First-principles data

Formula & Space group & Case & Theory & Remark & Net magnetic moment [μB/atom] \\
\hline
rhombohedral VFe4AlSi2 & R-3m & (11-20)-oriented surface, thickness t = 3.9 Å & r2SCAN & doubtful & 0.92 \\
Fe2Sn3Pb & Fmm2 & - & r2SCAN & - & 0.77 \\
hexagonal ZrCrAlC & P-6m2 & (11-20)-oriented surface, thickness t = 6.1 Å & HSE06 & - & 0.63 \\
Mn3Ni2 & P4/mmm & (101) surface, 10.8 Å film & HSEsol & - & 2.89 \\
Ca2CuFeO3S & - & (100)-oriented film, approximately 8 Å thick, with Al on the outermost Fe sites & PBEsol & - & 0.23 \\
LuScMn2Ru2Si4 & C222 & - & PBEsol & - & 0.53 \\
cubic Cs2KMoCl6 & Fm-3m & - & revTPSS & - & 0.30 \\
tetragonal ScFe4Si2 & P4_2/mnm & (001)-oriented surface, thickness t = 9.3 Å & mTASK & - & 1.51 \\
Rh5CoAl4 & - & (110) film, about 8 Å thick & PBEsol & - & 0.30 \\
Fe2IrAl3 & P4/mmm & - & PBEsol & - & 0.20 \\
YbVO4 & I41/amd & - & SOGGA & 4f moments left out & 0.00 \\
rhombohedral Ti6Co7 & R-3m & (10-11)-oriented surface, thickness t = 12.1 Å & PBEsol & - & 0.03 \\
KGdTe2 & R-3m & (10-10) surface, 7.7 Å film & HSE12 & - & 1.75 \\
monoclinic MnPd2Al4 & C2/m & - & TM & - & 0.39 \\
orthorhombic La3RhO7 & Cmcm & - & LDA & - & 0.18 \\
monoclinic HfVS2Se2 & Cm & 2D form, 1 layer thick & PBEsol+SOC & - & 0.18 \\
monoclinic NbMn2S6 & C2/m & - & LDA & - & 0.55 \\
L12 PtNi3 & Pm-3m & (311)-oriented surface, thickness t = 5.4 Å & HISS & - & 0.80 \\
tetragonal Co2TlSe2 & I4/mmm & (101)-oriented surface, thickness t = 3.6 Å & r2SCAN & doubtful & 0.95 \\
Mn2Pt2Ni7 & C2/m & - & PBEsol & - & 1.00 \\
trigonal Ti2Co3Ga & P-3m1 & - & WC & - & 0.33 \\
tetragonal Ni4Cu5 & I4/mmm & (100)-oriented surface, thickness t = 11.2 Å & HSE06 & doubtful: the cells may be in different spin or electronic states, so their differences needn't come from the stated change & 0.38 \\
tetragonal PrB4 & P4/mbm & (100)-oriented surface, thickness t = 3.6 Å & r²SCAN+SOC & - & 0.42 \\
monoclinic CrPS3Te & C2/m & 2D form, 2-layer slab & mTASK & - & 0.50 \\